Calculated properties

α-alumina [No. 167], Bi atom occupying an Al lattice site, charge +1, spin 1/2, about C3 symmetry, nucleus: Al with 6 O at 1.80 to 1.98 Å, 2.96 Å from the atom with the most spin, mean of 3 alike / HSE (remark: the isotropic part lacks core polarization) / aluminum-27 A-tensor principal value closest to zero: -3.90 MHz / aluminum-27 A-tensor principal value ranked second by magnitude: -4.65 MHz / principal ²⁷Al hyperfine coupling of largest magnitude: -5.04 MHz
low quartz (SiO2), Na_i-Al_Si complex, charge -1, spin 1/2, about C1 symmetry, nucleus: Al with 4 O at 1.71 to 1.78 Å, part of the defect, 3.24 Å from the atom with the most spin / HSE (remark: this charge is never the stable one; the isotropic part lacks core polarization) / aluminum-27 A-tensor principal value closest to zero: 0.69 MHz / aluminum-27 A-tensor principal value ranked second by magnitude: 1.24 MHz / principal ²⁷Al hyperfine coupling of largest magnitude: 1.76 MHz
AlN, Si_Al-O_N complex, charge +1, spin 1/2, about Cs symmetry, nucleus: Al with 4 N at 1.87 to 1.90 Å, 6.38 Å from the atom with the most spin, mean of 2 alike / HSE (remark: this charge is never the stable one; rough, as it's sensitive to the k-mesh; the isotropic part lacks core polarization) / aluminum-27 A-tensor principal value closest to zero: 5.45 MHz / aluminum-27 A-tensor principal value ranked second by magnitude: 5.75 MHz / principal ²⁷Al hyperfine coupling of largest magnitude: 5.95 MHz
monoclinic HfO2, Ta_Hf-Al_Hf complex, charge -1, spin 1/2, about C1 symmetry, nucleus: Al with 6 O at 1.85 to 2.10 Å, part of the defect, 3.76 Å from the atom with the most spin / HSE (remark: the isotropic part lacks core polarization) / aluminum-27 A-tensor principal value closest to zero: 3.28 MHz / aluminum-27 A-tensor principal value ranked second by magnitude: 3.34 MHz / principal ²⁷Al hyperfine coupling of largest magnitude: 4.75 MHz
cubic C [Fd-3m, #227], O_C-Al_C complex, charge 0, spin 1/2, about Cs symmetry, nucleus: Al with 1 O at 1.71 Å and 3 C at 1.77 to 1.80 Å, part of the defect, 2.66 Å from the atom with the most spin / HSE (remark: the isotropic part lacks core polarization) / aluminum-27 A-tensor principal value closest to zero: -0.96 MHz / aluminum-27 A-tensor principal value ranked second by magnitude: -4.39 MHz / principal ²⁷Al hyperfine coupling of largest magnitude: -5.10 MHz
Ge, N_Ge-Al_Ge complex, at the measured lattice, charge -1, spin 1/2, about Cs symmetry, nucleus: Al with 1 N at 1.90 Å and 3 Ge at 2.49 to 2.54 Å, part of the defect, 3.61 Å from the atom with the most spin / HSE (remark: this charge is never the stable one; the isotropic part lacks core polarization) / aluminum-27 A-tensor principal value closest to zero: -5.11 MHz / aluminum-27 A-tensor principal value ranked second by magnitude: -7.01 MHz / principal ²⁷Al hyperfine coupling of largest magnitude: -7.51 MHz